crystal & space group & lab value & functional & result \\
\hline
orthorhombic NbTe₃ & No. 63 & - & vdW-DF-cx & density ρ 7.68 g cm⁻³; decomposition energy (negative if stable) -7 meV atom⁻¹; electronic DOS g(E_F) 0.46 per eV per atom \\
Nd4Mg3Os2 & P2/m & - & r²SCAN & density ρ 7.07 g cm⁻³; decomposition energy (negative if stable) 48 meV atom⁻¹; electronic DOS g(E_F) 0.77 per eV per atom \\
tetragonal TiGaAl₂ & No. 139 & - & r²SCAN & density ρ 4.56 g cm⁻³; decomposition energy (negative if stable) -2 meV atom⁻¹; cohesive energy per atom 4.12 eV/atom; electronic DOS g(E_F) 0.36 per eV per atom \\
rhombohedral PdPt₂Bi₂ & No. 166 & - & r²SCAN & density ρ 14.21 g cm⁻³; decomposition energy (negative if stable) 14 meV atom⁻¹; cohesive energy per atom 4.24 eV/atom; electronic DOS g(E_F) 0.38 per eV per atom \\
Ba2Zn3Si & Fmmm & - & r²SCAN & density ρ 4.99 g cm⁻³; decomposition energy (negative if stable) 43 meV atom⁻¹; cohesive energy per atom 2.51 eV/atom; electronic DOS g(E_F) 0.40 per eV per atom \\
monoclinic Zr₅NbC₅ & No. 12 & - & GGA-PBEsol & density ρ 6.83 g cm⁻³; decomposition energy (negative if stable) 56 meV atom⁻¹; electronic DOS g(E_F) 0.30 per eV per atom \\
LaPt2B & P6222 & - & r²SCAN & density ρ 12.62 g cm⁻³; decomposition energy (negative if stable) -14 meV atom⁻¹; cohesive energy per atom 6.38 eV/atom; electronic DOS g(E_F) 0.26 per eV per atom \\
hexagonal ordered Rb₀.₅Na₀.₅Hg₂ & No. 191 & - & r²SCAN+rVV10 & density ρ 8.71 g cm⁻³; decomposition energy (negative if stable) 0 meV atom⁻¹; cohesive energy per atom 1.09 eV/atom; electronic DOS g(E_F) 0.36 per eV per atom \\
tetragonal Cu₈Si & No. 139 & - & r²SCAN+rVV10 & density ρ 8.70 g cm⁻³; decomposition energy (negative if stable) 15 meV atom⁻¹; cohesive energy per atom 4.24 eV/atom; electronic DOS g(E_F) 0.29 per eV per atom \\
pyrite-type zinc diselenide & - & - & r²SCAN & density ρ 5.91 g cm⁻³; decomposition energy (negative if stable) 135 meV atom⁻¹; cohesive energy per atom 2.61 eV/atom \\
SeO2 & P42/mbc & density = 4.161 g/cm³ (selenolite, tetragonal, 299 K, X-ray diffraction) & r²SCAN+rVV10 & density ρ 4.24 g cm⁻³; decomposition energy (negative if stable) -198 meV atom⁻¹; cohesive energy per atom 3.55 eV/atom \\
trigonal Cs₂PtC₂ & No. 164 & - & r²SCAN & density ρ 5.51 g cm⁻³; decomposition energy (negative if stable) -50 meV atom⁻¹; cohesive energy per atom 4.63 eV/atom \\
rhombohedral Sb₄S₃ & No. 166 & - & r²SCAN+rVV10 & density ρ 5.24 g cm⁻³; decomposition energy (negative if stable) 76 meV atom⁻¹; cohesive energy per atom 3.07 eV/atom; electronic DOS g(E_F) 0.03 per eV per atom \\
monoclinic BaGaN & No. 12 & - & r²SCANh & density ρ 5.18 g cm⁻³; decomposition energy (negative if stable) 68 meV atom⁻¹ \\
brezinaite (Cr₃S₄) & - & density = 4.158 g/cm³ (x-ray) & r²SCAN & density ρ 4.03 g cm⁻³; decomposition energy (negative if stable) -11 meV atom⁻¹; cohesive energy per atom 4.20 eV/atom; electronic DOS g(E_F) 0.19 per eV per atom \\
hexagonal Gd₂Sn & No. 194 & - & r²SCAN & density ρ 8.47 g cm⁻³; decomposition energy (negative if stable) 1 meV atom⁻¹; cohesive energy per atom 4.52 eV/atom; electronic DOS g(E_F) 0.17 per eV per atom \\